Simulation summary

r2SCAN on HSE06 geometries predicts that a Mo atom occupying a Hf lattice site in monoclinic HfO<sub>2</sub> (space group P2<sub>1</sub>/c, monoclinic) (charge +1, spin 1/2, about C1 symmetry, nucleus: O with 1 Mo at 2.05 Å and 3 Hf at 2.18 to 2.29 Å, 2.05 Å from the atom with the most spin) has a ¹⁷O C<sub>Q</sub> of -2.66 MHz and a Voronoi atomic spin population ρ of 0.017 electrons. r2SCAN on HSE06 geometries predicts that a N atom occupying an O lattice site neighboring a Ga atom occupying a Si lattice site in alpha-quartz SiO<sub>2</sub> (space group P3<sub>2</sub>21, trigonal) (charge +1, spin 1/2, about C1 symmetry, nucleus: O with 1 Si at 1.60 Å and 1 Ga at 1.77 Å, 2.67 Å from the atom with the most spin) has a ¹⁷O C<sub>Q</sub> of -4.52 MHz and a Voronoi atomic spin population ρ of 0.011 electrons.